Task: estimate the r2SCAN meta-GGA result for interstitial phosphorus (P_i) diffusion in aluminum arsenide (path: the lowest for long-range travel, charge +1) (remark: a rival form or path lies close; not checked against measurements).
Answer: pressure derivative of the migration barrier, dE_m/dP -0.2 Å3, strain derivative of the migration barrier for biaxial strain in the (001) plane (tensile positive), minimum over orientations -12 meV/%, maximum ∂Em/∂ε_biax over orientations, (001) plane, tensile strain positive 7 meV/%, smallest signed change in migration barrier per unit tensile strain over all orientations, uniaxial stress along [110] -67 meV/% and highest change in migration barrier per unit tensile strain over all orientations, uniaxial stress along [110] 56 meV/%

Task: estimate the r2SCAN meta-GGA result for interstitial silver (Ag_i) diffusion in monoclinic zirconium oxide (path: the lowest for long-range travel, charge +1) (remark: a rival form or path lies close; not checked against measurements).
Answer: pressure derivative of the migration barrier, dE_m/dP 5.8 Å3, biaxial strain sensitivity of the activation energy for migration, (001) plane, tension positive -106 meV/% and strain derivative of the migration barrier for uniaxial stress along [100] (tensile strain positive) -27 meV/%

Q: What does DFT (PBEsol) give for interstitial sodium (Na_i) diffusion in germanium (path: the lowest for long-range travel, charge +1) (remark: the same calculation in r2SCAN missed its lab check)?
A: The pressure derivative of the migration barrier, dE_m/dP is 4.4 Å3, the biaxial strain sensitivity of the activation energy for migration, (001) plane, tension positive is -22 meV/%, the smallest signed change in migration barrier per unit tensile strain over all orientations, uniaxial stress along [110] is -39 meV/% and the highest change in migration barrier per unit tensile strain over all orientations, uniaxial stress along [110] is 18 meV/%.

Q: What does r2SCAN meta-GGA give for interstitial boron (B_i) diffusion in alpha-titanium (P63/mmc) (path: the lowest for long-range travel within one plane) (remark: the same calculation in PBEsol missed its lab check)?
A: The pressure derivative of the migration barrier, dE_m/dP is -2.2 Å3, the biaxial strain sensitivity of the activation energy for migration, (001) plane, tension positive is -8 meV/%, the smallest signed change in migration barrier per unit tensile strain over all orientations, uniaxial stress along [100] is -56 meV/% and the highest change in migration barrier per unit tensile strain over all orientations, uniaxial stress along [100] is 24 meV/%.